Simulation summary

Within r²SCAN + SOC, electrons as charge carriers in Na$_2$MgGeO$_4$ in Pc is found to have a thermopower S with 1e+18 carriers/cm³ at 900 K of -524 μV/K, a thermopower S with 1e+19 carriers/cm³ at 900 K of -327 μV/K and a thermopower S with 1e+20 carriers/cm³ at 900 K of -147 μV/K.
Electrons as charge carriers in tetragonal Ba$_2$MgSi$_2$O$_7$ was studied in r²SCAN + SOC, where its thermopower S with 1e+18 carriers/cm³ at 900 K equals -545 μV/K, its thermopower S with 1e+19 carriers/cm³ at 900 K equals -348 μV/K and its thermopower S with 1e+20 carriers/cm³ at 900 K equals -166 μV/K.
Ni$_2$GaS$_3$ in Cc was studied in r²SCAN+U and PBEsol+U, where its maximum squared thickness-shear coupling factor equals 4.0 %, its largest effective transverse piezoelectric coefficient of a clamped film equals 0.60 C m⁻² and its highest figure of merit for piezoelectric energy harvesting equals 3.0 GPa.
Mg$_3$SeO$_6$ in R$\bar{3}$ was studied in r2SCAN, where its average phonon frequency of the Mg atoms equals 329 1/cm, its average phonon frequency of the Se atoms equals 344 1/cm and its average phonon frequency of the O atoms equals 487 1/cm.
Ac1 O2 Se1 Y1 in P4mm was studied in r2SCAN, where its average self-force constant of Y equals 230 N/m, its average self-force constant of Ac equals 176 N/m, its average self-force constant of O equals 146 N/m and its average self-force constant of Se equals 81 N/m.
Within r2SCAN, CaTaO2N in Pmc21 is found to have an average phonon frequency of the Ca atoms of 203 1/cm, an average phonon frequency of the Ta atoms of 174 1/cm, an average phonon frequency of the O atoms of 411 1/cm and an average phonon frequency of the N atoms of 523 1/cm.
defect chalcopyrite ZnGa$_2$S$_4$ was studied in r2SCAN, where its highest linear electro-optical (Pockels) coefficient equals 2.87 pm/V, its maximum n³r equals 37.1 pm/V and its maximum electro-optic figure of merit n³r/ε (ε along the field) equals 4.34 pm/V.
As$_2$Te$_2$O$_9$ in Cc was studied in r2SCAN, where its maximum squared thickness-shear coupling factor equals 2.8 %, its largest effective transverse piezoelectric coefficient of a clamped film equals 0.54 C m⁻² and its highest figure of merit for piezoelectric energy harvesting equals 1.9 GPa.